Simulation summary

DFT (PBEsol) gives C₅Ti₆ in C2/m a DOS within ~0.4 eV of EF of 0.301 states/eV per atom.
DFT (PBEsol) gives WN in P63mc (started as P63mc) a DOS within ~0.4 eV of EF of 0.387 states/eV per atom.
PBEsol+D3(BJ) gives AgCu11Al4 in P-4m2 (at 3 GPa) a DOS within ~0.4 eV of EF of 0.296 states/eV per atom.
DFT (r2SCAN) gives PdSe in P4₂/m (-3.6% uniaxial strain along [110], other dimensions held) a DOS within ~0.4 eV of EF of 0.140 states/eV per atom.
LDA (VWN) gives CN₂Ti₃ in C2/m a DOS within ~0.4 eV of EF of 0.348 states/eV per atom.
GFN1-xTB (tight binding) gives MoReS₈W₂ in Pmm2 (+1.5% biaxial strain in the (010) plane) (remark: doubtful: it relaxed to a cell whose proportions differ from the given one's by over 8%) a DOS within ~0.4 eV of EF of 0.214 states/eV per atom, a strain energy per atom of 4.415 meV atom⁻¹ and an average in-plane stress (tensile positive) of 2.764 GPa.
WC predicts that AgInO in Cmme (at 9 GPa) has a DOS within ~0.4 eV of EF of 0.156 states/eV per atom.
DFT (PBE) predicts that C₂SiW in P3m1 (-0.5% uniaxial strain along [11-20]) has a DOS within ~0.4 eV of EF of 0.332 states/eV per atom.
DFT (PBEsol) predicts that ordered Ta₀.₅Nb₀.₅N in P-6 has a DOS within ~0.4 eV of EF of 0.137 states/eV per atom.
DFT (r2SCAN) gives bcc Sn a DOS within ~0.4 eV of EF of 0.556 states/eV per atom.
DFT (PBE) predicts that HfN₆Zr₅ in Pmmm has a DOS within ~0.4 eV of EF of 0.309 states/eV per atom.
DFT (PBEsol) gives C₄Hf₂NbTa in Imma (Imma order with 62% unlike pairs) a DOS within ~0.4 eV of EF of 0.287 states/eV per atom.